DFT results

r2SCAN meta-GGA run on TaLaN₂O (space group P4mm, #99) finished: electron effective mass = 0.22 m₀